Simulation summary

Calculations on an In atom occupying a Si lattice site in HP3-SiS₂ (sublattice concentration 1/16) with DFT-PBEsol (remark: doubtful: the moment doesn't fit the electron count, so bands are partly filled on this k-mesh) yield a cell spin magnetic moment of 0.730 μ_B and a highest spin magnetic moment among all atomic sites of 0.054 μ_B.
Calculations on tetragonal Mn₂Co₅RhAl₈ in I4/mmm, No. 139 with MACE-MPA-0 (machine-learned potential) yield an average volume per atom of 12.2 A^3/atom.
With DFT-r2SCAN, we obtain for a Ga atom occupying a Sn lattice site in rhombohedral SnSi₃CGe₃ in R3m, No. 160 (sublattice concentration 1/4) a substitution energy E_sub of 0.01 eV.
Calculations on a neutral missing Cs atom in cubic Cs₂UBr₆ in Fm3̄m, No. 225 (simulation box of 36 atoms) with DFT-r2SCAN yield a cell spin magnetic moment of 6.997 μ_B and a highest spin magnetic moment among all atomic sites of 1.905 μ_B.
Calculations on a Ga atom occupying a Cu lattice site in infinite-layer SrCuO₂ in P4/mmm, No. 123 (sublattice concentration 1/8) with vdW-DF-cx yield an electronic DOS in a window of about ±0.4 eV centered on the Fermi energy of 0.160 states/eV per atom.
With DFT-r2SCAN, we obtain for a (110) film of Mg2Sc3Ni2 (about 11 Å thick (on the ordered crystal's own axes), with In for the outermost Mg) a net magnetization of 0.09 μ_B/atom.
Calculations on a Si atom occupying an Al lattice site (next to 6 Al and 4 Ni) in monoclinic CaNi₅Al₇ in C2, No. 5 (sublattice concentration 1/14) with DFT-r2SCAN yield a lattice parameter a of 9.861 Å, a b-axis length of 8.425 Å, a c of 4.952 Å, an average bond length at the dopant site (10 nearest neighbors) of 2.558 Å and a ΔV/V (per-atom volumes) of -1.029 %.
With DFT-PBEsol, we obtain for Co substituting for Al in Pt3Al in P4/mbm (1 in 8) (remark: doubtful) a cell spin magnetic moment of 3.35 μ_B.